We ran hybrid DFT (HSE06) on a F–C defect pair (FO–CO) in HfO2 [Pca2_1] (charge 0, spin 1/2, on the O site with 3 Hf at a mean 2.10 Å and the O site with 4 Hf at a mean 2.18 Å, about C1 symmetry, nucleus: F with 3 Hf at 2.19 to 2.29 Å and 1 O at 2.44 Å, part of the defect, 2.79 Å from the atom with the most spin) (remark: this charge is never the stable one; the electron may be partly the host's own; in a test radical the isotropic part was over 25% off the all-electron value) and found that its ¹⁹F isotropic hyperfine interaction A_iso is -5.81 MHz and its ¹⁹F axial hyperfine parameter (A∥ − a_iso)/2 is 3.00 MHz.
When an O atom (bonded to 2 Ga and 1 Zn at 1.82 to 2.00 Å) (the higher in coupling of 2 such) in a-GaZnO (Ga:Zn = 5:1) (quenched, defect-free, sample ID 8) is calculated with HSE06 on r²SCAN geometries (remark: such values missed their lab check; a learned potential made the glass), the nuclear quadrupole coupling constant C_Q of ¹⁷O is 5.84 MHz.
When an O–Al defect pair (OC–AlSi) in 4H-SiC (most stable configuration of each charge state) is calculated with hybrid DFT (HSE06) (remark: not checked against measurements), the change in defect formation energy at -1.5% volumetric strain under hydrostatic deformation, charge state 0 is 92 meV, the change in defect formation energy at +1.5% volumetric strain under hydrostatic deformation, charge state 0 is -94 meV, the formation enthalpy change of the defect in charge state 0 with -2% equibiaxial strain in the (001) plane is 242 meV, the formation enthalpy change of the defect in charge state 0 with +2% equibiaxial strain in the (001) plane is -325 meV, the formation energy at -1% strain under [100] uniaxial stress relative to the unstrained crystal, charge state 0, energetically most favourable orientation is -3 meV and the formation energy at +1% strain under [100] uniaxial stress relative to the unstrained crystal, charge state 0, energetically most favourable orientation is -119 meV.
When a N–La defect pair (NO–LaZr) in ordered Hf0.5Zr0.5O2 [Pc] (polar orthorhombic phase, Hf and Zr in alternate (001) planes, charge +1, spin 1/2, on the O site with 2 Hf and 2 Zr at a mean 2.19 Å, about C1 symmetry, nucleus: O with 1 N at 1.35 Å, 1 Zr at 2.25 Å and 2 Hf at 2.33 to 2.45 Å, 1.35 Å from the atom with the most spin) is calculated with DD-PBE0 on HSE06 geometries, the ¹⁷O hyperfine coupling (Axx + Ayy + Azz)/3 is -22.4 MHz, the A_dip(¹⁷O) (A∥ = A_iso + 2A_dip) is -39.7 MHz, the ¹⁷O quadrupolar coupling constant CQ is -11.1 MHz and the spin density integrated over the atom's Voronoi cell is 0.223 electrons.
When an extra Ir atom in amorphous Si2N2O (charge -1, Fermi level at mid-gap, mean over cells' lowest sites) is calculated with r²SCAN+rVV10 on r²SCAN geometries (remark: not checked against measurements; a learned potential made the glass; the guest binds to a flaw of the glass in some cells), the insertion energy relative to bulk Ir is 2.04 eV and the formation energy with μ_Ir set to the energy of an isolated Ir atom is -5.54 eV.
We ran hybrid DFT (HSE06) on S on O's site next to Zr on Si's site in alpha-quartz SiO2 [P3221] (in its lowest form at each charge) (remark: the supercell may bias an open shell's anisotropy; not checked against measurements) and found that its lowest principal elastic dipole moment at charge +1 and EF = Ev (positive sign: defect expands the lattice) is -2.4 eV, its second-largest principal value of the elastic dipole tensor Pij at q = +1 with the Fermi level at the valence band edge (positive sign for expansion) is 3.5 eV and its elastic dipole tensor, max. principal value (q = +1, EF at VBM, > 0 for expansion) is 13.0 eV.
We ran HISS on a N–Fe defect pair (N_i–Fe_Ga) in alpha-GaN (μ_tot(q = +1) = 3 μB, μ_tot(q = 0) = 4 μB, q = +1 in a metastable atomic configuration) (remark: may be a broken-symmetry spin state; the carrier changes its orbital on the way; such barriers missed their lab check, and real ones can be far lower) and found that its electron capture barrier from Marcus theory (initial charge state +1) is 0.73 eV, its classical thermal barrier for hole capture from the 1D configuration-coordinate model, starting charge state 0 is 0.61 eV and its non-radiative hole-capture barrier by Marcus theory, starting from charge state 0 is 0.62 eV.
When a Zr–Mg defect pair (ZrAl–MgAl) in α-Al2O3 [R-3c] (charge -1, spin 1/2, about C1 symmetry, nucleus: Al with 6 O at 1.78 to 2.00 Å, 3.62 Å from the atom with the most spin) is calculated with hybrid DFT (HSE06) (remark: the isotropic part lacks core polarization), the ²⁷Al Fermi contact coupling A_iso is 25.1 MHz and the ²⁷Al dipolar hyperfine coupling b (A∥ = a_iso + 2b) is 1.17 MHz.
When the reaction N-SiH2(NH2)* + NH3 → N-SiH(NH2)2* + H2 (co-reactant's ligand exchange; following N-H* + SiH2(NEt2)2 → N-SiH2(NEt2)* + HNEt2 and then N-SiH2(NEt2)* + NH3 → N-SiH2(NH2)* + HNEt2; the grafted Si is bonded to one NH of the surface) on β-Si3N4(0001) with 6.0 NH2 and 6.0 NH per nm² (1.50 nm² cell) is calculated with transition-state theory on rev-vdW-DF2//r²SCAN+rVV10 (remark: r2SCAN+rVV10 missed its lab check on barriers), the log10 of the reaction rate per free site (s⁻¹) from the gas phase at 1 Torr and 100 °C is -13.4, the log10 of the reaction rate per free site (s⁻¹) from the gas phase at 1 Torr and 200 °C is -10.3, the log10 of the reaction rate per free site (s⁻¹) from the gas phase at 1 Torr and 300 °C is -8.3, the log10 of the reaction rate per free site (s⁻¹) from the gas phase at 1 Torr and 400 °C is -6.8, the log10 of the rate constant (s⁻¹) for reaction from the adsorbed state at 100 °C is -7.9 and the log10 of the rate constant (s⁻¹) for reaction from the adsorbed state at 200 °C is -3.9.
When an O atom (bonded to 2 In and 1 Zn; 3.08 Å from the defect) at an O vacancy (charge +2; the missing O was bonded to 2 In and 2 Zn; nearest metals Zn at 2.4 Å, In at 2.6 Å, Zn at 2.6 Å, In at 2.7 Å and In at 3.3 Å) in amorphous In-Ga-Zn oxide (In:Ga:Zn = 5:1:3) is calculated with DFT (r2SCAN) (remark: not checked against measurements; a learned potential made the glass; includes a lasting rearrangement of the glass; without the cell's charged background, about 0.2 eV higher per unit of positive charge; with the core hole its sign may differ), the O 1s binding energy shift in the initial-state approximation, relative to the O mean in the pristine film is 0.19 eV and the initial-state ΔBE(O 1s) vs. the same atom without the defect is 0.07 eV.
When a surface O atom (bonded to H and Ti, and to Zr of the adsorbate; donating an H bond to O; 0.1 Å below the adsorbate-free surface's top heavy atom) beside reacted Zr(NMe2)4 (turned into C8H26N4Zr (with H2 from the slab, on O)) on hydroxylated anatase TiO2(001) surface (4.7 terminal OH/nm²) (surface coverage 0.78 nm⁻²) is calculated with r²SCAN+rVV10 (remark: the real surface's full reconstruction is left out; other products may be lower), the d_O-H is 0.99 Å, the d_O-Ti is 1.90 Å, the oxygen–zirconium bond distance to the adsorbate is 2.37 Å and the H···acceptor distance of the hydrogen bond donated to O is 1.94 Å.
When the reaction CN* → C* + N* on Ir(100) is calculated with harmonic transition-state theory on optB88-vdW//rev-vdW-DF2 (remark: the same calculation in rev-vdW-DF2 missed its lab check on barriers), the log10 kf(200 °C) in s⁻¹ is -2.6, the log10 kf(300 °C) in s⁻¹ is 0.1, the log10 kf(400 °C) in s⁻¹ is 2.0 and the base-10 logarithm of the per-site reverse rate constant in s⁻¹ at 300 °C and unit coverages is -0.2.